TaI3Br2 (space group P-1) was studied in HSE06, where its calculated bandgap energy equals 2.0 eV.
Within r²SCAN, GdRhPb2 (space group Cmcm, orthorhombic) is found to have a formation energy of -0.5 eV atom⁻¹.